{"formula": "MoZnInF6 (molybdenum zinc indium fluoride)", "sg": "#149", "case": "neutral interstitial H atom, 27-atom simulation cell", "xc": "DFT-r2SCAN", "net spin magnetic moment per cell [μB]": 8, "largest local magnetic moment (spin contribution) [μB]": 1.994}